Relaxed structures from a DFT study of interstitial He at the 1/2⟨111⟩ edge dislocation in Ta (Im-3m)

They can include metastable forms and reference structures, such as a clean host or a free molecule. Learned potentials proposed many of the starting structures, and made any amorphous part.

The defect in the dipole's cell (HeTa414), relaxed in PBEsol with the first 236 atoms held:
415
Lattice="32.7401 0 0 0.522 27.8847 -2.6796 0 0 8.0389" pbc="T T T"
Ta 11.855 17.828 -1.352
Ta 14.636 17.769 -1.359
Ta 6.124 22.392 -1.351
Ta 14.77 22.425 -1.352
Ta 9.01 22.459 -1.354
Ta 11.891 22.471 -1.352
Ta 6.016 26.922 -1.368
Ta 8.977 27.024 -1.365
Ta 6.289 17.736 -1.341
Ta 9.064 17.816 -1.35
Ta 11.919 27.045 -1.347
Ta 14.866 26.98 -1.337
Ta 6.184 5.792 -0.051
Ta 9.29 5.956 -0.074
Ta 5.526 10.532 -0.064
Ta 8.22 10.731 -0.057
Ta 3.452 1.175 -0.011
Ta 6.456 1.334 -0.024
Ta 15.372 1.312 -0.002
Ta 9.433 1.44 -0.022
Ta 12.394 1.43 0
Ta 24.4 5.441 -0.013
Ta 27.278 5.415 -0.011
Ta 30.16 5.448 -0.01
Ta 0.31 5.53 -0.017
Ta 21.514 5.519 -0.007
Ta 3.221 5.647 -0.031
Ta 18.609 5.633 0.006
Ta 15.654 5.775 0.022
Ta 24.496 10.09 -0.008
Ta 27.282 10.057 -0.012
Ta 30.071 10.093 -0.016
Ta 21.73 10.191 0.004
Ta 32.836 10.195 -0.029
Ta 2.827 10.346 -0.049
Ta 18.999 10.337 0.022
Ta 16.301 10.52 0.037
Ta 13.612 10.721 0.035
Ta 10.917 10.816 -0.008
Ta 5.425 15.317 -0.012
Ta 16.416 15.313 -0.011
Ta 8.166 15.443 -0.017
Ta 13.68 15.44 -0.005
Ta 10.923 15.487 -0.01
Ta 8.097 20.133 -0.005
Ta 13.757 20.134 -0.019
Ta 10.927 20.164 -0.012
Ta 8.014 24.724 -0.022
Ta 13.852 24.733 -0.004
Ta 10.933 24.766 -0.014
Ta 12.561 5.95 0.053
Ta 7.46 8.271 1.176
Ta 10.058 8.4 1.231
Ta 20.44 3.291 1.316
Ta 2.375 3.358 1.334
Ta 17.459 3.445 1.331
Ta 5.379 3.523 1.317
Ta 14.437 3.62 1.349
Ta 8.407 3.675 1.308
Ta 11.422 3.705 1.332
Ta 26.337 7.727 1.329
Ta 29.168 7.74 1.324
Ta 23.509 7.775 1.338
Ta 31.992 7.807 1.313
Ta 2.052 7.918 1.29
Ta 4.8 8.064 1.252
Ta 1.853 12.686 1.319
Ta 18.179 12.797 1.345
Ta 4.556 12.866 1.307
Ta 7.261 13.045 1.297
Ta 10 13.134 1.318
Ta 15.557 17.735 1.316
Ta 7.211 17.77 1.335
Ta 9.994 17.827 1.328
Ta 12.784 17.816 1.326
Ta 7.087 22.419 1.327
Ta 15.732 22.398 1.326
Ta 9.971 22.469 1.326
Ta 12.85 22.462 1.329
Ta 15.854 26.941 1.343
Ta 7.006 26.964 1.311
Ta 9.959 27.041 1.319
Ta 12.899 27.032 1.338
Ta 20.7 7.869 1.353
Ta 17.931 8 1.388
Ta 15.235 8.176 1.435
Ta 15.479 12.982 1.357
Ta 12.756 13.113 1.352
Ta 12.629 8.385 1.503
Ta 4.202 5.692 2.644
Ta 7.202 5.856 2.614
Ta 10.363 5.958 2.646
Ta 1.011 10.242 2.645
Ta 3.728 10.404 2.624
Ta 6.424 10.602 2.617
Ta 9.121 10.777 2.63
Ta 4.454 1.229 2.664
Ta 16.371 1.258 2.674
Ta 7.45 1.376 2.654
Ta 13.385 1.398 2.68
Ta 10.42 1.453 2.664
Ta 25.359 5.426 2.667
Ta 28.238 5.42 2.67
Ta 22.477 5.488 2.669
Ta 31.122 5.47 2.668
Ta 1.277 5.566 2.659
Ta 19.581 5.592 2.681
Ta 16.645 5.724 2.694
Ta 13.601 5.907 2.734
Ta 25.423 10.071 2.669
Ta 28.213 10.061 2.667
Ta 30.996 10.12 2.661
Ta 22.649 10.151 2.679
Ta 19.905 10.285 2.695
Ta 17.199 10.456 2.713
Ta 14.51 10.66 2.716
Ta 11.815 10.803 2.696
Ta 17.322 15.259 2.665
Ta 6.336 15.366 2.664
Ta 14.595 15.405 2.675
Ta 9.084 15.467 2.664
Ta 11.843 15.481 2.672
Ta 6.216 20.083 2.682
Ta 9.04 20.15 2.671
Ta 14.699 20.112 2.657
Ta 11.871 20.161 2.666
Ta 6.058 24.664 2.655
Ta 8.988 24.746 2.66
Ta 14.828 24.707 2.678
Ta 11.906 24.763 2.67
Ta 8.321 8.349 3.827
Ta 5.696 8.124 3.917
Ta 0.395 3.265 4.02
Ta 3.371 3.411 4.008
Ta 18.457 3.39 4.005
Ta 6.389 3.582 3.99
Ta 15.448 3.561 4.022
Ta 9.412 3.696 3.997
Ta 12.428 3.689 4.02
Ta 27.281 7.724 4.008
Ta 0.189 7.84 3.988
Ta 21.633 7.833 4.026
Ta 24.45 7.754 4.015
Ta 30.111 7.757 4.001
Ta 2.975 7.963 3.957
Ta 10.906 8.393 4.021
Ta 2.755 12.745 3.994
Ta 19.079 12.739 4.021
Ta 5.456 12.93 3.983
Ta 16.379 12.921 4.033
Ta 8.17 13.087 3.979
Ta 10.92 13.139 4.009
Ta 13.668 13.081 4.038
Ta 5.37 17.695 4.024
Ta 16.476 17.695 3.991
Ta 8.136 17.797 4.011
Ta 10.925 17.831 4.008
Ta 13.711 17.797 4.004
Ta 8.049 22.442 4.005
Ta 13.809 22.446 4.009
Ta 10.931 22.473 4.006
Ta 5.021 26.875 3.994
Ta 16.845 26.896 4.022
Ta 7.993 26.998 3.992
Ta 10.939 27.048 4.005
Ta 13.882 27.01 4.021
Ta 18.849 7.953 4.055
Ta 16.126 8.109 4.093
Ta 13.497 8.335 4.184
Ta 17.372 1.202 5.349
Ta 5.456 1.284 5.339
Ta 8.444 1.413 5.335
Ta 26.318 5.417 5.347
Ta 29.198 5.43 5.35
Ta 23.439 5.462 5.347
Ta 32.085 5.498 5.346
Ta 2.246 5.605 5.333
Ta 5.189 5.74 5.317
Ta 8.249 5.922 5.276
Ta 26.352 10.06 5.348
Ta 29.143 10.073 5.346
Ta 31.918 10.155 5.336
Ta 1.921 10.292 5.318
Ta 4.627 10.466 5.299
Ta 7.32 10.672 5.3
Ta 10.018 10.806 5.327
Ta 7.25 15.409 5.342
Ta 10.004 15.482 5.346
Ta 12.814 20.15 5.343
Ta 15.638 20.085 5.333
Ta 9.983 20.16 5.349
Ta 7.038 24.697 5.336
Ta 9.961 24.76 5.342
Ta 11.407 1.449 5.353
Ta 14.378 1.357 5.36
Ta 20.549 5.554 5.356
Ta 17.63 5.677 5.368
Ta 14.644 5.837 5.394
Ta 11.507 5.959 5.377
Ta 23.571 10.117 5.355
Ta 20.815 10.236 5.369
Ta 18.097 10.394 5.388
Ta 15.404 10.589 5.397
Ta 12.712 10.77 5.39
Ta 4.518 15.263 5.351
Ta 15.508 15.362 5.352
Ta 12.762 15.465 5.354
Ta 7.156 20.11 5.358
Ta 15.805 24.675 5.359
Ta 12.879 24.753 5.352
Ta 9.189 8.391 6.52
Ta 3.892 8.011 6.624
Ta 6.586 8.191 6.572
Ta 1.382 3.31 6.697
Ta 19.451 3.338 6.679
Ta 4.373 3.466 6.682
Ta 16.456 3.501 6.696
Ta 7.401 3.637 6.664
Ta 10.419 3.708 6.684
Ta 13.432 3.663 6.708
Ta 25.393 7.737 6.691
Ta 28.225 7.728 6.686
Ta 22.569 7.802 6.701
Ta 31.052 7.78 6.677
Ta 1.123 7.877 6.66
Ta 19.771 7.909 6.722
Ta 19.98 12.682 6.695
Ta 3.656 12.804 6.67
Ta 17.279 12.858 6.708
Ta 6.357 12.991 6.659
Ta 14.575 13.037 6.719
Ta 9.083 13.117 6.666
Ta 11.839 13.132 6.7
Ta 17.023 8.051 6.76
Ta 14.357 8.252 6.83
Ta 11.758 8.401 6.805
Ta 25.49 17.109 -1.386
Ta 22.794 17.282 -1.39
Ta 20.1 17.485 -1.386
Ta 17.387 17.648 -1.371
Ta 26.772 21.94 -1.378
Ta 23.561 22.033 -1.383
Ta 20.567 22.208 -1.361
Ta 17.654 22.332 -1.357
Ta 26.802 26.44 -1.354
Ta 23.823 26.53 -1.358
Ta 3.027 26.774 -1.36
Ta 28.184 17.078 -1.338
Ta 30.884 17.225 -1.314
Ta 0.834 17.428 -1.308
Ta 3.543 17.598 -1.326
Ta 30.03 21.976 -1.254
Ta 33.062 22.158 -1.314
Ta 3.237 22.283 -1.337
Ta 29.772 26.487 -1.342
Ta 32.762 26.615 -1.348
Ta 20.828 26.687 -1.349
Ta 17.837 26.847 -1.339
Ta 24.695 19.538 -0.178
Ta 22.069 19.762 -0.08
Ta 19.351 19.93 -0.053
Ta 27.269 0.841 -0.01
Ta 24.325 0.878 -0.027
Ta 30.217 0.895 -0.002
Ta 0.453 1.021 -0.001
Ta 21.363 0.99 -0.025
Ta 18.369 1.151 -0.014
Ta 27.285 14.74 -0.013
Ta 24.537 14.802 -0.038
Ta 30.036 14.798 0.013
Ta 21.823 14.957 -0.034
Ta 32.749 14.965 0.007
Ta 2.711 15.145 -0.001
Ta 19.123 15.143 -0.023
Ta 27.284 19.484 -0.004
Ta 2.494 19.923 0.033
Ta 5.281 20.047 0.006
Ta 16.569 20.051 -0.028
Ta 25.788 24.193 -0.015
Ta 28.815 24.204 -0.025
Ta 22.757 24.318 -0.016
Ta 31.855 24.323 -0.001
Ta 2.122 24.489 -0.014
Ta 19.744 24.496 -0.007
Ta 5.084 24.627 -0.023
Ta 16.781 24.639 0.002
Ta 29.876 19.532 0.137
Ta 32.506 19.77 0.059
Ta 27.973 21.938 1.219
Ta 26.304 3.125 1.326
Ta 29.221 3.144 1.334
Ta 23.382 3.18 1.318
Ta 32.152 3.228 1.34
Ta 26.363 12.401 1.325
Ta 29.124 12.417 1.33
Ta 23.61 12.479 1.321
Ta 31.872 12.524 1.329
Ta 20.882 12.623 1.331
Ta 26.385 17.068 1.308
Ta 23.688 17.215 1.287
Ta 21.003 17.424 1.288
Ta 4.455 17.648 1.349
Ta 18.298 17.6 1.304
Ta 24.627 21.965 1.277
Ta 1.293 22.202 1.345
Ta 21.559 22.16 1.299
Ta 4.202 22.322 1.336
Ta 18.624 22.294 1.316
Ta 27.79 26.448 1.333
Ta 24.829 26.488 1.317
Ta 30.768 26.521 1.334
Ta 21.842 26.625 1.322
Ta 1.03 26.671 1.326
Ta 4.028 26.827 1.317
Ta 18.839 26.791 1.336
Ta 29.084 17.09 1.353
Ta 31.786 17.291 1.371
Ta 1.737 17.486 1.366
Ta 31.074 22.046 1.37
Ta 25.569 19.483 2.513
Ta 25.448 14.763 2.648
Ta 22.724 14.896 2.641
Ta 22.967 19.706 2.577
Ta 20.272 19.884 2.613
Ta 17.505 20.016 2.643
Ta 26.76 24.232 2.648
Ta 28.251 0.85 2.675
Ta 22.356 0.945 2.654
Ta 25.308 0.855 2.657
Ta 31.204 0.932 2.68
Ta 1.452 1.073 2.674
Ta 19.37 1.096 2.663
Ta 28.207 14.738 2.677
Ta 30.947 14.841 2.692
Ta 0.91 15.027 2.684
Ta 20.025 15.085 2.653
Ta 3.613 15.204 2.675
Ta 0.665 19.823 2.73
Ta 3.417 19.968 2.702
Ta 29.812 24.227 2.677
Ta 23.766 24.265 2.653
Ta 20.751 24.446 2.667
Ta 32.86 24.389 2.671
Ta 3.11 24.539 2.661
Ta 17.767 24.596 2.68
Ta 28.16 19.369 2.759
Ta 30.739 19.627 2.785
He 27.474 21.762 3.2
Ta 27.276 3.125 4.009
Ta 21.424 3.248 3.995
Ta 24.357 3.154 4
Ta 30.195 3.168 4.015
Ta 24.525 12.443 4.002
Ta 27.283 12.395 4.007
Ta 30.042 12.444 4.011
Ta 21.788 12.57 4.007
Ta 32.781 12.576 4.007
Ta 27.279 17.044 4.007
Ta 24.584 17.153 3.967
Ta 29.984 17.156 4.042
Ta 21.896 17.353 3.965
Ta 2.637 17.544 4.042
Ta 19.202 17.544 3.976
Ta 22.492 22.106 3.99
Ta 32.102 22.108 4.048
Ta 2.269 22.245 4.025
Ta 19.591 22.256 3.996
Ta 5.164 22.357 4.012
Ta 16.693 22.367 4.003
Ta 25.814 26.464 3.995
Ta 28.773 26.451 4.016
Ta 22.832 26.578 4
Ta 31.765 26.569 4.013
Ta 2.03 26.725 4.003
Ta 19.832 26.742 4.012
Ta 32.681 17.361 4.056
Ta 25.368 21.95 4.062
Ta 29.228 21.953 4.141
Ta 26.413 19.492 5.247
Ta 23.811 19.601 5.219
Ta 23.34 0.909 5.333
Ta 26.29 0.852 5.343
Ta 20.368 1.04 5.337
Ta 26.367 14.747 5.339
Ta 23.627 14.843 5.32
Ta 20.923 15.021 5.329
Ta 18.223 15.201 5.341
Ta 21.162 19.826 5.29
Ta 18.428 19.974 5.316
Ta 27.802 24.19 5.33
Ta 1.123 24.438 5.35
Ta 4.099 24.582 5.337
Ta 29.234 0.867 5.357
Ta 32.196 0.972 5.361
Ta 2.453 1.125 5.351
Ta 29.124 14.764 5.368
Ta 31.845 14.905 5.369
Ta 1.809 15.087 5.362
Ta 31.596 19.717 5.435
Ta 1.569 19.877 5.403
Ta 4.345 20.01 5.372
Ta 24.761 24.245 5.354
Ta 30.838 24.261 5.363
Ta 21.735 24.396 5.354
Ta 18.755 24.552 5.358
Ta 28.987 19.49 5.495
Ta 25.331 3.136 6.682
Ta 28.248 3.129 6.692
Ta 22.405 3.212 6.677
Ta 31.171 3.194 6.698
Ta 25.444 12.419 6.683
Ta 28.204 12.403 6.688
Ta 22.698 12.521 6.683
Ta 30.958 12.482 6.69
Ta 0.949 12.629 6.683

The defect in the dipole's cell (HeTa414), relaxed in PBEsol with the first 235 atoms held:
415
Lattice="32.7401 0 0 0.522 27.8847 -2.6796 0 0 8.0389" pbc="T T T"
Ta 11.855 17.828 -1.352
Ta 14.636 17.769 -1.359
Ta 6.124 22.392 -1.351
Ta 14.77 22.425 -1.352
Ta 9.01 22.459 -1.354
Ta 11.891 22.471 -1.352
Ta 6.016 26.922 -1.368
Ta 8.977 27.024 -1.365
Ta 6.289 17.736 -1.341
Ta 9.064 17.816 -1.35
Ta 11.919 27.045 -1.347
Ta 14.866 26.98 -1.337
Ta 6.184 5.792 -0.051
Ta 9.29 5.956 -0.074
Ta 5.526 10.532 -0.064
Ta 8.22 10.731 -0.057
Ta 3.452 1.175 -0.011
Ta 6.456 1.334 -0.024
Ta 15.372 1.312 -0.002
Ta 9.433 1.44 -0.022
Ta 12.394 1.43 0
Ta 24.4 5.441 -0.013
Ta 27.278 5.415 -0.011
Ta 30.16 5.448 -0.01
Ta 0.31 5.53 -0.017
Ta 21.514 5.519 -0.007
Ta 3.221 5.647 -0.031
Ta 18.609 5.633 0.006
Ta 15.654 5.775 0.022
Ta 24.496 10.09 -0.008
Ta 27.282 10.057 -0.012
Ta 30.071 10.093 -0.016
Ta 21.73 10.191 0.004
Ta 32.836 10.195 -0.029
Ta 2.827 10.346 -0.049
Ta 18.999 10.337 0.022
Ta 16.301 10.52 0.037
Ta 13.612 10.721 0.035
Ta 10.917 10.816 -0.008
Ta 5.425 15.317 -0.012
Ta 16.416 15.313 -0.011
Ta 8.166 15.443 -0.017
Ta 13.68 15.44 -0.005
Ta 10.923 15.487 -0.01
Ta 8.097 20.133 -0.005
Ta 13.757 20.134 -0.019
Ta 10.927 20.164 -0.012
Ta 8.014 24.724 -0.022
Ta 13.852 24.733 -0.004
Ta 10.933 24.766 -0.014
Ta 12.561 5.95 0.053
Ta 7.46 8.271 1.176
Ta 10.058 8.4 1.231
Ta 2.375 3.358 1.334
Ta 17.459 3.445 1.331
Ta 5.379 3.523 1.317
Ta 14.437 3.62 1.349
Ta 8.407 3.675 1.308
Ta 11.422 3.705 1.332
Ta 26.337 7.727 1.329
Ta 29.168 7.74 1.324
Ta 23.509 7.775 1.338
Ta 31.992 7.807 1.313
Ta 2.052 7.918 1.29
Ta 4.8 8.064 1.252
Ta 1.853 12.686 1.319
Ta 18.179 12.797 1.345
Ta 4.556 12.866 1.307
Ta 7.261 13.045 1.297
Ta 10 13.134 1.318
Ta 15.557 17.735 1.316
Ta 7.211 17.77 1.335
Ta 9.994 17.827 1.328
Ta 12.784 17.816 1.326
Ta 7.087 22.419 1.327
Ta 15.732 22.398 1.326
Ta 9.971 22.469 1.326
Ta 12.85 22.462 1.329
Ta 15.854 26.941 1.343
Ta 7.006 26.964 1.311
Ta 9.959 27.041 1.319
Ta 12.899 27.032 1.338
Ta 20.7 7.869 1.353
Ta 17.931 8 1.388
Ta 15.235 8.176 1.435
Ta 15.479 12.982 1.357
Ta 12.756 13.113 1.352
Ta 12.629 8.385 1.503
Ta 4.202 5.692 2.644
Ta 7.202 5.856 2.614
Ta 10.363 5.958 2.646
Ta 1.011 10.242 2.645
Ta 3.728 10.404 2.624
Ta 6.424 10.602 2.617
Ta 9.121 10.777 2.63
Ta 4.454 1.229 2.664
Ta 16.371 1.258 2.674
Ta 7.45 1.376 2.654
Ta 13.385 1.398 2.68
Ta 10.42 1.453 2.664
Ta 25.359 5.426 2.667
Ta 28.238 5.42 2.67
Ta 22.477 5.488 2.669
Ta 31.122 5.47 2.668
Ta 1.277 5.566 2.659
Ta 19.581 5.592 2.681
Ta 16.645 5.724 2.694
Ta 13.601 5.907 2.734
Ta 25.423 10.071 2.669
Ta 28.213 10.061 2.667
Ta 30.996 10.12 2.661
Ta 22.649 10.151 2.679
Ta 19.905 10.285 2.695
Ta 17.199 10.456 2.713
Ta 14.51 10.66 2.716
Ta 11.815 10.803 2.696
Ta 17.322 15.259 2.665
Ta 6.336 15.366 2.664
Ta 14.595 15.405 2.675
Ta 9.084 15.467 2.664
Ta 11.843 15.481 2.672
Ta 6.216 20.083 2.682
Ta 9.04 20.15 2.671
Ta 14.699 20.112 2.657
Ta 11.871 20.161 2.666
Ta 6.058 24.664 2.655
Ta 8.988 24.746 2.66
Ta 14.828 24.707 2.678
Ta 11.906 24.763 2.67
Ta 8.321 8.349 3.827
Ta 5.696 8.124 3.917
Ta 0.395 3.265 4.02
Ta 3.371 3.411 4.008
Ta 18.457 3.39 4.005
Ta 6.389 3.582 3.99
Ta 15.448 3.561 4.022
Ta 9.412 3.696 3.997
Ta 12.428 3.689 4.02
Ta 27.281 7.724 4.008
Ta 0.189 7.84 3.988
Ta 21.633 7.833 4.026
Ta 24.45 7.754 4.015
Ta 30.111 7.757 4.001
Ta 2.975 7.963 3.957
Ta 10.906 8.393 4.021
Ta 2.755 12.745 3.994
Ta 19.079 12.739 4.021
Ta 5.456 12.93 3.983
Ta 16.379 12.921 4.033
Ta 8.17 13.087 3.979
Ta 10.92 13.139 4.009
Ta 13.668 13.081 4.038
Ta 5.37 17.695 4.024
Ta 16.476 17.695 3.991
Ta 8.136 17.797 4.011
Ta 10.925 17.831 4.008
Ta 13.711 17.797 4.004
Ta 8.049 22.442 4.005
Ta 13.809 22.446 4.009
Ta 10.931 22.473 4.006
Ta 5.021 26.875 3.994
Ta 16.845 26.896 4.022
Ta 7.993 26.998 3.992
Ta 10.939 27.048 4.005
Ta 13.882 27.01 4.021
Ta 18.849 7.953 4.055
Ta 16.126 8.109 4.093
Ta 13.497 8.335 4.184
Ta 17.372 1.202 5.349
Ta 5.456 1.284 5.339
Ta 8.444 1.413 5.335
Ta 26.318 5.417 5.347
Ta 29.198 5.43 5.35
Ta 23.439 5.462 5.347
Ta 32.085 5.498 5.346
Ta 2.246 5.605 5.333
Ta 5.189 5.74 5.317
Ta 8.249 5.922 5.276
Ta 26.352 10.06 5.348
Ta 29.143 10.073 5.346
Ta 31.918 10.155 5.336
Ta 1.921 10.292 5.318
Ta 4.627 10.466 5.299
Ta 7.32 10.672 5.3
Ta 10.018 10.806 5.327
Ta 7.25 15.409 5.342
Ta 10.004 15.482 5.346
Ta 12.814 20.15 5.343
Ta 15.638 20.085 5.333
Ta 9.983 20.16 5.349
Ta 7.038 24.697 5.336
Ta 9.961 24.76 5.342
Ta 11.407 1.449 5.353
Ta 14.378 1.357 5.36
Ta 20.549 5.554 5.356
Ta 17.63 5.677 5.368
Ta 14.644 5.837 5.394
Ta 11.507 5.959 5.377
Ta 23.571 10.117 5.355
Ta 20.815 10.236 5.369
Ta 18.097 10.394 5.388
Ta 15.404 10.589 5.397
Ta 12.712 10.77 5.39
Ta 4.518 15.263 5.351
Ta 15.508 15.362 5.352
Ta 12.762 15.465 5.354
Ta 7.156 20.11 5.358
Ta 15.805 24.675 5.359
Ta 12.879 24.753 5.352
Ta 9.189 8.391 6.52
Ta 3.892 8.011 6.624
Ta 6.586 8.191 6.572
Ta 1.382 3.31 6.697
Ta 19.451 3.338 6.679
Ta 4.373 3.466 6.682
Ta 16.456 3.501 6.696
Ta 7.401 3.637 6.664
Ta 10.419 3.708 6.684
Ta 13.432 3.663 6.708
Ta 25.393 7.737 6.691
Ta 28.225 7.728 6.686
Ta 22.569 7.802 6.701
Ta 31.052 7.78 6.677
Ta 1.123 7.877 6.66
Ta 19.771 7.909 6.722
Ta 19.98 12.682 6.695
Ta 3.656 12.804 6.67
Ta 17.279 12.858 6.708
Ta 6.357 12.991 6.659
Ta 14.575 13.037 6.719
Ta 9.083 13.117 6.666
Ta 11.839 13.132 6.7
Ta 17.023 8.051 6.76
Ta 14.357 8.252 6.83
Ta 11.758 8.401 6.805
Ta 25.495 17.094 -1.38
Ta 22.797 17.295 -1.393
Ta 20.108 17.487 -1.388
Ta 17.391 17.648 -1.372
Ta 23.506 22.056 -1.389
Ta 20.554 22.211 -1.366
Ta 17.65 22.33 -1.359
Ta 26.804 26.45 -1.358
Ta 23.826 26.534 -1.355
Ta 3.022 26.77 -1.358
Ta 28.193 17.065 -1.335
Ta 30.893 17.209 -1.312
Ta 0.841 17.421 -1.309
Ta 3.547 17.599 -1.326
Ta 29.95 21.956 -1.296
Ta 33.029 22.15 -1.32
Ta 3.228 22.285 -1.339
Ta 29.765 26.477 -1.339
Ta 32.753 26.606 -1.343
Ta 20.826 26.692 -1.347
Ta 17.835 26.849 -1.339
Ta 26.588 21.94 -1.243
Ta 24.713 19.54 -0.158
Ta 22.082 19.776 -0.078
Ta 19.355 19.927 -0.054
Ta 24.328 0.877 -0.022
Ta 27.273 0.85 -0.009
Ta 30.221 0.895 0.002
Ta 0.452 1.016 0.001
Ta 21.365 0.994 -0.022
Ta 18.37 1.152 -0.013
Ta 27.288 14.74 -0.011
Ta 24.539 14.801 -0.037
Ta 30.037 14.799 0.014
Ta 21.827 14.967 -0.032
Ta 32.753 14.956 0.009
Ta 2.714 15.144 -0.002
Ta 19.126 15.143 -0.023
Ta 27.309 19.484 -0.034
Ta 2.499 19.926 0.031
Ta 5.283 20.049 0.005
Ta 16.571 20.049 -0.03
Ta 25.768 24.21 0.004
Ta 28.794 24.187 -0.008
Ta 22.731 24.337 -0.019
Ta 31.83 24.303 -0.005
Ta 2.11 24.481 -0.015
Ta 19.731 24.504 -0.007
Ta 5.081 24.626 -0.025
Ta 16.777 24.64 0
Ta 32.52 19.756 0.059
Ta 29.895 19.53 0.155
Ta 24.546 21.985 1.237
Ta 26.304 3.127 1.327
Ta 29.222 3.143 1.336
Ta 23.383 3.182 1.32
Ta 32.152 3.226 1.34
Ta 20.44 3.293 1.318
Ta 26.362 12.403 1.324
Ta 29.123 12.419 1.33
Ta 23.609 12.481 1.323
Ta 31.871 12.521 1.33
Ta 20.882 12.626 1.331
Ta 26.394 17.081 1.309
Ta 23.698 17.229 1.291
Ta 21.01 17.43 1.287
Ta 4.459 17.648 1.347
Ta 18.302 17.599 1.304
Ta 1.282 22.2 1.34
Ta 21.524 22.168 1.295
Ta 4.199 22.325 1.334
Ta 18.615 22.291 1.315
Ta 27.793 26.437 1.331
Ta 24.822 26.498 1.321
Ta 30.771 26.516 1.336
Ta 21.833 26.634 1.328
Ta 1.028 26.666 1.328
Ta 4.026 26.826 1.317
Ta 18.835 26.795 1.338
Ta 29.089 17.106 1.359
Ta 31.788 17.278 1.367
Ta 1.745 17.483 1.365
Ta 27.789 21.939 1.353
Ta 31.018 22.022 1.363
Ta 25.603 19.495 2.519
Ta 25.45 14.765 2.646
Ta 22.73 14.907 2.645
Ta 22.991 19.723 2.585
Ta 20.28 19.882 2.614
Ta 17.506 20.014 2.645
Ta 28.254 0.848 2.678
Ta 22.358 0.95 2.657
Ta 25.311 0.856 2.66
Ta 31.205 0.927 2.682
Ta 1.451 1.069 2.675
Ta 19.369 1.1 2.664
Ta 28.207 14.746 2.675
Ta 30.948 14.84 2.694
Ta 0.914 15.02 2.684
Ta 20.027 15.087 2.652
Ta 3.615 15.204 2.675
Ta 0.686 19.821 2.727
Ta 3.423 19.969 2.701
Ta 26.781 24.192 2.688
Ta 29.824 24.236 2.663
Ta 23.746 24.275 2.657
Ta 32.855 24.382 2.664
Ta 3.102 24.538 2.659
Ta 20.729 24.454 2.668
Ta 17.76 24.596 2.68
Ta 28.178 19.492 2.756
Ta 30.778 19.593 2.8
Ta 25.351 21.961 3.876
Ta 27.277 3.123 4.009
Ta 21.424 3.25 3.996
Ta 24.358 3.154 4.002
Ta 30.196 3.165 4.017
Ta 24.525 12.444 4.002
Ta 27.283 12.395 4.006
Ta 30.042 12.443 4.011
Ta 21.789 12.574 4.007
Ta 32.782 12.572 4.006
Ta 27.299 17.044 4.003
Ta 29.996 17.149 4.045
Ta 24.596 17.16 3.973
Ta 21.902 17.364 3.962
Ta 2.644 17.543 4.041
Ta 19.208 17.546 3.976
Ta 29.214 21.946 3.954
Ta 22.482 22.118 3.97
Ta 32.093 22.097 4.028
Ta 2.259 22.247 4.02
Ta 19.581 22.253 3.993
Ta 5.161 22.36 4.012
Ta 16.69 22.364 4.003
Ta 25.82 26.458 4
Ta 28.78 26.457 4.021
Ta 22.829 26.586 4.005
Ta 31.763 26.561 4.018
Ta 2.026 26.722 4.005
Ta 19.829 26.746 4.014
Ta 32.687 17.35 4.053
He 27.106 21.746 4.82
Ta 26.428 19.368 5.247
Ta 23.849 19.635 5.236
Ta 26.294 0.843 5.345
Ta 23.345 0.909 5.338
Ta 20.367 1.044 5.339
Ta 26.367 14.74 5.337
Ta 23.629 14.844 5.323
Ta 20.926 15.027 5.329
Ta 18.225 15.201 5.34
Ta 21.183 19.828 5.288
Ta 18.433 19.972 5.315
Ta 24.773 24.236 5.341
Ta 21.729 24.404 5.347
Ta 4.092 24.582 5.337
Ta 29.237 0.867 5.361
Ta 32.197 0.969 5.363
Ta 2.453 1.124 5.352
Ta 29.126 14.761 5.366
Ta 31.852 14.894 5.373
Ta 1.811 15.086 5.361
Ta 31.621 19.7 5.442
Ta 1.576 19.88 5.404
Ta 4.346 20.013 5.373
Ta 27.823 24.228 5.369
Ta 30.819 24.253 5.366
Ta 1.101 24.431 5.351
Ta 18.747 24.554 5.357
Ta 29.021 19.478 5.497
Ta 25.332 3.135 6.683
Ta 28.249 3.13 6.693
Ta 22.406 3.212 6.677
Ta 31.173 3.194 6.698
Ta 25.443 12.417 6.682
Ta 28.204 12.4 6.688
Ta 22.697 12.523 6.684
Ta 30.957 12.48 6.691
Ta 0.949 12.626 6.682
